Simulation summary

With DFT (PBEsol), we obtain for Cl diffusion along the Σ7 (321)[-111] symmetric tilt grain boundary in bcc Mo (remark: the same calculation in r2SCAN missed its lab check) an E_m of the substitutional Cl–Mo vacancy pair along [-111] of 2.20 eV, an E_m of the substitutional Cl–Mo vacancy pair along [1-45] of 2.46 eV, a Cl interstitial(cy) migration barrier along [-111] of 0.63 eV and a Cl interstitial(cy) migration barrier along [1-45] of 3.12 eV.